- monoclinic I4 In2 Rb1 Tl1 [No. 10], neutral indium antisite on the thallium site (InTl), cell size N_atoms = 32: HSE06 average outward displacement of the defect's nearest neighbors -0.018 angstrom, largest displacement magnitude among host-lattice atoms 0.019 angstrom
- rhombohedral Ga1 Y4 Zn3 [No. 166], neutral zinc vacancy (VZn) (14-fold site), cell size N_atoms = 32: r²SCAN average outward displacement of the defect's nearest neighbors -0.001 angstrom, largest displacement magnitude among host-lattice atoms 0.105 angstrom
- NaYCo4O8 [F-43m], neutral Co vacancy, 28-atom cell: PBEsol average outward displacement of the defect's nearest neighbors 0.287 angstrom
- trigonal Al2 N3 Sc1 [No. 156], neutral nitrogen vacancy (VN) (site 6 of 6), cell size N_atoms = 48: r²SCAN average outward displacement of the defect's nearest neighbors 0.014 angstrom, largest displacement magnitude among host-lattice atoms 0.054 angstrom
- tetragonal strontium aluminum niobate [No. 87], neutral strontium vacancy (VSr), cell size N_atoms = 40: PBEsol average outward displacement of the defect's nearest neighbors 0.065 angstrom, largest displacement magnitude among host-lattice atoms 0.163 angstrom
- trigonal Al2 Mg2 Se3 Te2 [No. 164], neutral selenium vacancy (VSe) (6-fold site), cell size N_atoms = 36: r2SCAN+D3(BJ) average outward displacement of the defect's nearest neighbors -0.024 angstrom, largest displacement magnitude among host-lattice atoms 0.058 angstrom
- cubic potassium polonide [No. 225], neutral polonium vacancy (VPo), cell size N_atoms = 24: r²SCAN average outward displacement of the defect's nearest neighbors 0.038 angstrom, largest displacement magnitude among host-lattice atoms 0.038 angstrom
- AuSnAs [P1], neutral Sn vacancy, 36-atom cell: r²SCAN average outward displacement of the defect's nearest neighbors -0.442 angstrom, largest displacement magnitude among host-lattice atoms 1.354 angstrom
- tetragonal Mg1 Pd2 Y1 [No. 123], neutral yttrium vacancy (VY), cell size N_atoms = 32: r²SCAN average outward displacement of the defect's nearest neighbors -0.025 angstrom, largest displacement magnitude among host-lattice atoms 0.319 angstrom
- orthorhombic zirconium monogermanide [No. 63], neutral zirconium vacancy (VZr), cell size N_atoms = 24: r²SCAN average outward displacement of the defect's nearest neighbors -0.099 angstrom, largest displacement magnitude among host-lattice atoms 0.209 angstrom
- α-UO3 [P-3m1], neutral U vacancy, 36-atom cell: PBEsol average outward displacement of the defect's nearest neighbors 0.180 angstrom, largest displacement magnitude among host-lattice atoms 0.328 angstrom
- H6Cu3NiO6Cl2 [R-3m], neutral O vacancy, 36-atom cell: r²SCAN average outward displacement of the defect's nearest neighbors -1.226 angstrom, largest displacement magnitude among host-lattice atoms 1.310 angstrom
- monoclinic Ge3 O8 Si1 [No. 5], neutral silicon antisite on the germanium site (SiGe) (site 1 of 2), cell size N_atoms = 24: r²SCAN average outward displacement of the defect's nearest neighbors -0.121 angstrom, largest displacement magnitude among host-lattice atoms 0.135 angstrom
- Sc3Cu2Zn3 [P-62m], neutral Zn vacancy, 24-atom cell: r²SCAN average outward displacement of the defect's nearest neighbors 0.013 angstrom, largest displacement magnitude among host-lattice atoms 0.249 angstrom
- Zr3Ti3Au2 [Pmm2], neutral Au vacancy (site 2 of 2), 32-atom cell: r²SCAN average outward displacement of the defect's nearest neighbors 0.026 angstrom, largest displacement magnitude among host-lattice atoms 0.184 angstrom
- WNi6Ga [P4/mmm], neutral W vacancy, 32-atom cell: r²SCAN average outward displacement of the defect's nearest neighbors -0.019 angstrom, largest displacement magnitude among host-lattice atoms 0.033 angstrom
- monoclinic As1 In6 P4 Sb1 [No. 5], neutral phosphorus vacancy (VP) (site 4 of 4), cell size N_atoms = 36: r²SCAN average outward displacement of the defect's nearest neighbors -0.166 angstrom, largest displacement magnitude among host-lattice atoms 0.513 angstrom
- In2TeSe [R-3m], neutral Te vacancy, 28-atom cell: r²SCAN average outward displacement of the defect's nearest neighbors -0.360 angstrom, largest displacement magnitude among host-lattice atoms 0.394 angstrom
- monoclinic In6 Mg6 Sr1 [No. 12], neutral indium antisite on the magnesium site (InMg) (site 2 of 2), cell size N_atoms = 26: r²SCAN average outward displacement of the defect's nearest neighbors 0.044 angstrom, largest displacement magnitude among host-lattice atoms 0.166 angstrom
- YGaAl2N4 [Pm], neutral N vacancy (next to 1 Al, 2 Ga and 1 Y), 32-atom cell: HSE06 average outward displacement of the defect's nearest neighbors -0.045 angstrom, largest displacement magnitude among host-lattice atoms 0.153 angstrom
- Mg2PdZn5 [I4/mmm], neutral Pd vacancy, 32-atom cell: r²SCAN average outward displacement of the defect's nearest neighbors 0.000 angstrom, largest displacement magnitude among host-lattice atoms 0.099 angstrom
- trigonal Ag8 Au1 In3 [No. 156], neutral indium antisite on the silver site (InAg) (site 3 of 8), cell size N_atoms = 48: r²SCAN average outward displacement of the defect's nearest neighbors 0.019 angstrom, largest displacement magnitude among host-lattice atoms 0.046 angstrom
- monoclinic C8 Si7 Sn1 [No. 5], neutral carbon vacancy (VC) (site 3 of 4), cell size N_atoms = 48: r²SCAN (remark: doubtful: the run may have ended in a false, metastable or unconverged electronic or spin state) average outward displacement of the defect's nearest neighbors -0.012 angstrom, largest displacement magnitude among host-lattice atoms 0.177 angstrom
- trigonal Hf1 S6 Ta1 Zr1 [No. 149], neutral sulfur vacancy (VS), cell size N_atoms = 27: r2SCAN+D3(BJ) average outward displacement of the defect's nearest neighbors 0.364 angstrom, largest displacement magnitude among host-lattice atoms 0.416 angstrom